aqueous [Ce(C2H4NO2)(OH)(H2O)5]⁺, distorted dodecahedral, doublet, ligand bound by 1 amine N and 1 carboxyl O; ligand, in any protonation state: glycinate
functional: ωB97M-V/SMD//B3LYP-D4 with no outer waters
highest occupied MO energy: -8.310 eV
lowest unoccupied MO energy (orbital may be spatially diffuse): 0.330 eV
implicit solvation energy: -514.6 kJ/mol
dipole moment (origin at the center of mass): 23.40 D

[ZrF₂(OH)₂(H₂O)₂] dissolved in water, distorted octahedral coordination, spin singlet
functional: ωB97M-V/SMD//B3LYP-D4 with no outer waters
highest occupied MO energy: -11.229 eV
lowest unoccupied MO energy (orbital may be spatially diffuse): 0.549 eV
implicit solvation energy: -148.6 kJ/mol
electric dipole moment: 11.41 D

aqueous [Zn(N2H4)(H2O)5]²⁺, octahedral, singlet, ligand bound by 1 amine N; ligand, in any protonation state: hydrazine
functional: ωB97M-V/SMD//B3LYP-D4 with no outer waters
highest occupied MO energy: -10.352 eV
lowest unoccupied MO energy (orbital may be spatially diffuse): 0.412 eV
implicit solvation energy: -872.9 kJ/mol
dipole moment (origin at the center of mass): 5.05 D

aqueous C4H6NO4⁻, singlet, protonated at amine N; ligand, in any protonation state: iminodiacetate
functional: ωB97M-V/SMD//B3LYP-D4 with no outer waters
highest occupied MO energy: -9.853 eV
lowest unoccupied MO energy (orbital may be spatially diffuse): 1.024 eV
implicit solvation energy: -327.4 kJ/mol
dipole moment (origin at the center of mass): 8.07 D